First-principles data

DFT (r2SCAN) gives Co2IrSi (space group F-43m) a shortest Co–Co bond length of 2.49 Å, a Co–Ir nearest-neighbor distance of 2.49 Å and a Co–Si nearest-neighbor distance of 2.49 Å.

DFT (r2SCAN) gives Hf6RhIr5 (space group C2/m) a bare plasma frequency ωpl of 3.39 eV, a root mean square (RMS) electron velocity on the Fermi surface of 4.85 ×10⁵ m/s, a product of electrical resistivity ρ and carrier mean free path λ of 22.1 ×10⁻¹⁶ Ω m², a minimum plasma frequency of 2.33 eV, an ωp,max of 4.00 eV and a ρ × λ (best axis) of 15.4 ×10⁻¹⁶ Ω m².

DFT (r2SCAN) predicts that Eu(OH)2·H2O (space group P21/m) has a cell volume per atom of 9.3 Å³/atom.

r2SCAN+rVV10 gives TlAgPuCl5 (space group C2/c) a me* of 22.00 mₑ.

r2SCAN+U gives Ni3TeO6 (space group P21/c) a Te–O nearest-neighbor distance of 1.92 Å and a Ni–O nearest-neighbor distance of 1.94 Å.

r2SCAN+rVV10 predicts that TlSbH2F8 (space group C2/m) has a formation energy per atom of -2.18 eV per atom.

DFT (r2SCAN) predicts that Hf2RhCu3 (space group P4mm) has a 5d-projected electron count per Hf site in the occupied bands of 3.2, a DOS-weighted average of E − EF over occupied Hf 5d states of -2.89 eV, a 4d-projected electron count per Rh site in the occupied bands of 8.4, a DOS-weighted average of E − EF over occupied Rh 4d states of -2.86 eV, a 3d-projected electron count per Cu site in the occupied bands of 9.6 and a DOS-weighted average of E − EF over occupied Cu 3d states of -3.66 eV.

DFT (r2SCAN) predicts that PtCu3Au (space group C2/c) has an average interband contribution to Im(ε) in the 800–2500 nm range of 24.

r2SCAN+rVV10 predicts that HgCd7Te8 (space group F-43m) has an average Hg Bader charge of 0.19 e, an average Cd Bader charge of 0.61 e and an average Te Bader charge of -0.55 e.

DFT (r2SCAN) predicts that CaCu6Sb2 (space group P4/mmm) has a Re(ε) at 633 nm of -4.8 and an imaginary permittivity ε″ at 633 nm of 12.

DFT (r2SCAN) gives Ca5Pd6Si6 (space group Im-3m) a 3d-projected local density of states at the Fermi level per eV per calcium atom of 0.25, a 4d-projected local density of states at the Fermi level per eV per palladium atom of 0.15 and a 3p-projected local density of states at the Fermi level per eV per silicon atom of 0.36.

DFT (r2SCAN) predicts that ZrWB2 (space group Amm2) has an absorption cross section per unit volume of a small sphere in water from 400 to 700 nm of 14 μm²/μm³ and an absorption cross section per unit volume of a small sphere in water from 700 to 1350 nm of 3.6 μm²/μm³.

DFT (r2SCAN) predicts that the 99Ru Mössbauer spectrum of Y2RuGe2 (space group C2/m) has a Ru isomer shift relative to Ru metal of -0.41 mm/s, an eQV_zz(Ru) of 0.41 mm/s, a zz component of the Ru electric-field-gradient tensor in its principal axis system of 5.27 ×10²¹ V/m² and an EFG asymmetry parameter η at the Ru site of 0.82.

DFT (r2SCAN) gives Y2PdSn2 (space group C2/m) an average QTAIM atomic volume of Y of 17.5 Å^3, an average QTAIM atomic volume of Pd of 25.0 Å^3 and an average QTAIM atomic volume of Sn of 31.0 Å^3.

r2SCAN + spin-orbit coupling predicts that Fr2AgBiCl6 (space group Fm-3m) has a VB spin splitting of 0.00 meV, a valence-band spin-splitting coefficient α of 0.00 eV Å, a conduction-band spin splitting of 0.00 meV and a linear spin-splitting coefficient of the conduction band of 0.00 eV Å.

r2SCAN + spin-orbit coupling predicts that CaSn2Te3 (space group Immm) has a VB spin splitting of 0.00 meV, a valence-band spin-splitting coefficient α of 0.00 eV Å, a conduction-band spin splitting of 0.00 meV and a linear spin-splitting coefficient of the conduction band of 0.00 eV Å.

DFT (r2SCAN) gives Ni3Ir2Pt2 (space group C2/m) an average QTAIM atomic volume of Ni of 10.2 Å^3, an average QTAIM atomic volume of Ir of 14.9 Å^3 and an average QTAIM atomic volume of Pt of 15.9 Å^3.

DFT (r2SCAN) predicts that LiHg3 (space group P6_3/mmc) has a Li–Hg nearest-neighbor distance of 3.01 Å.

r2SCAN+rVV10 predicts that CaYbInSe4 (space group Pnma) has a magnetic moment per atom of 0.00 μ_B/atom.

DFT (r2SCAN) gives Y3AuAl3Ge2 (space group P-62m) a formation energy per atom of -0.79 eV per atom.

DFT (r2SCAN) gives YMgAu2 (space group Fm-3m) an ε2^inter(0.5 eV) of 70, an ε2^inter(0.75 eV) of 42, an ε2^inter(1 eV) of 17, an ε2^inter(1.25 eV) of 8.5, an ε2^inter(1.5 eV) of 6.3 and an ε2^inter(2 eV) of 4.7.

DFT (r2SCAN) gives YPd6Cu5 (space group Cmmm) a CIELAB lightness of 79, a CIELAB a* (+ red, − green) of 0.00, a CIE 1976 b* coordinate of -1 and a CIELAB chroma of 1.

DFT (r2SCAN) gives YMg2Au4Al (space group R-3m) a 4d-projected local density of states at the Fermi level per eV per yttrium atom of 0.92, a 5d-projected local density of states at the Fermi level per eV per gold atom of 0.064 and a 3p-projected local density of states at the Fermi level per eV per aluminum atom of 0.36.

DFT (r2SCAN) gives CaIr(BO3)2 (space group R-3) a conduction-band density-of-states effective mass of 8.5 mₑ, an effective density of states at the conduction band edge at 300 K of 6.2e+20 cm⁻³, an E(next same-spin CB) − E(lowest CB) of 2.65 eV, a hole eff. mass of 8.1 mₑ, a density-of-states mass md* for holes of 12 mₑ and a Nv at 300 K of 9.8e+20 cm⁻³.